Calculated properties

gas-phase ligand-exchange reaction ReF6 + SiH(CH3)3 → ReHF5 + SiF(CH3)3 by ωB97X-D3(BJ) -> length of the newly formed Re–H bond in the first product 1.64 angstrom, MBO(Re–H) for the new bond in the first product 0.95, Hirshfeld charge of Re in the first product 0.83 e, Si–F internuclear separation for the new bond in the second-listed product 1.62 angstrom, MBO(Si–F) for the new bond in the second product 1.07, Hirshfeld partial charge q(Si) in the second product 0.45 e